Computed values

r2SCAN+rVV10 run on initially bare TiN(100), after adsorbing 8.4 H per nm², 0.71 nm² cell (remark: a rebuilt layer, which a real surface needn't reach; from a provisional projection) finished: initial mean ICOHP of the N–Ti back bonds that survive modification, for surface N that ends up lifted and bonded to 3 added H = -3.41 eV, mean ICOHP of unbroken N–Ti backbonds after surface modification (lifted surface N bound to 3 added H) = -2.82 eV
r2SCAN+rVV10 run on initially bare rutile TiO₂(110) surface at HCl coverage of 1.7 nm⁻², 1.15 nm^2 surface supercell (remark: from a provisional projection; sensitive to the slab's thickness) finished: mean ICOHP of the intact O–Ti back bonds before modification, for surface O bonded to 1 H of the added atoms = -6.06 eV, average O-Ti back-bond ICOHP after surface modification (unbroken bonds, surface O with 1 added H) = -3.70 eV